Computed values

SrGaAlS4 [P4/nbm]
functional: PBEsol+D3(BJ)
direction-averaged hole mass m_h (harmonic mean): 0.882 mₑ

CsCl-type iron monosilicide, substitutional Ge on the Fe site (GeFe), 1 of 16 replaced
functional: LDA
DOS within ~0.4 eV of E_F: 0.593 states/eV per atom